DFT results

| Crystal | System | Theory | Remark | per-O average adsorption energy relative to gaseous H2O minus gaseous H2, negative if exothermic [eV] |
|---|---|---|---|---|
| layer of atomic O on the Ru/Si-terminated CsCl-type RuSi(110) surface | O areal density 9.6 atoms nm⁻² | BEEF-vdW on rescaled rev-vdW-DF2 geometries | the same calculation in rev-vdW-DF2 missed its lab check on pure metals; the layer reconstructs the surface, and other reconstructions may be lower; metastable, as a structure with another adatom moved lies lower | -0.14 |